r²SCAN predicts that CaMn<sub>3</sub>TiO<sub>8</sub> (Cm) (remark: the magnetic order is undecided) has a net magnetic moment of 0.08 μB/atom.

PBE predicts that LuAu<sub>4</sub> (I4/m) has a net magnetic moment of 0.00 μB/atom.

HSEsol predicts that α-BaCu<sub>2</sub>S<sub>2</sub> has a net magnetic moment of 0.00 μB/atom.

optB86b-vdW predicts that niobium tetrabromide (NbBr<sub>4</sub>) (C2/m) has a net magnetic moment of 0.00 μB/atom.

r²SCAN gives CaPb<sub>3</sub> (Pm-3m) a net magnetic moment of 0.00 μB/atom.

r²SCAN+rVV10 gives Tl2Hg3O4 (C2/c) a net magnetic moment of 0.00 μB/atom.

r²SCAN+rVV10 predicts that NiZrTiS<sub>4</sub> (Cm) has a net magnetic moment of 0.00 μB/atom.

r²SCAN gives Fe4SrCsAs4 (P4/mmm) a net magnetic moment of 0.00 μB/atom.

r²SCAN predicts that Ba2Mn2As2O (C2/m) has a net magnetic moment of 0.00 μB/atom.

PBE gives low-temperature Ni<sub>3</sub>Sn<sub>2</sub> a net magnetic moment of 0.00 μB/atom.

r²SCAN+rVV10 predicts that CsTaAs<sub>2</sub> (C2/c) has a net magnetic moment of 0.00 μB/atom.

r²SCAN gives CoNiGa<sub>2</sub> (P4/mmm) a net magnetic moment of 0.00 μB/atom.

PBE predicts that β-tridymite silicon dioxide (P6<sub>3</sub>/mmc) has a net magnetic moment of 0.00 μB/atom.

r²SCAN predicts that SrPd<sub>3</sub>Ge<sub>2</sub> (P6/mmm) has a net magnetic moment of 0.00 μB/atom.

r²SCAN predicts that ThNa2F6 (P-3) has a net magnetic moment of 0.00 μB/atom.

PBE predicts that Gd<sub>2</sub>MnTiO<sub>6</sub> (P2<sub>1</sub>/c) has a net magnetic moment of 0.90 μB/atom.

r²SCAN+U gives nickel metaphosphate (NiP<sub>2</sub>O<sub>6</sub>) (P-31m) a net magnetic moment of 0.00 μB/atom.

r²SCAN gives NaCr<sub>2</sub>O<sub>4</sub> (P-3) a net magnetic moment of 0.71 μB/atom.

r²SCAN+rVV10 predicts that TlHg3O2F3 (Pc) has a net magnetic moment of 0.00 μB/atom.

r²SCAN gives Cs<sub>3</sub>MoO<sub>3</sub> (C2/m) a net magnetic moment of 0.00 μB/atom.

r²SCAN gives BaMnBiSb (I4/mmm) a net magnetic moment of 0.00 μB/atom.

r²SCAN+rVV10 predicts that Li<sub>2</sub>CoBr<sub>2</sub>Cl<sub>2</sub> (Cmmm) has a net magnetic moment of 0.00 μB/atom.

r²SCAN predicts that Al<sub>2</sub>CrS<sub>4</sub> (I222) has a net magnetic moment of 0.57 μB/atom.

r²SCAN+rVV10 predicts that Ba<sub>2</sub>Si<sub>5</sub>Se<sub>12</sub> (P1) has a net magnetic moment of 0.00 μB/atom.